Calculated properties

| formula | space group | theory | electronic density of states at the Fermi level N(EF) [per eV per atom] |
|---|---|---|---|
| rhombohedral Y4IrAg3 | No. 166 | DFT (r2SCAN) | 0.69 |
| trigonal Ti3Rh2Zn | No. 164 | DFT (r2SCAN) | 0.79 |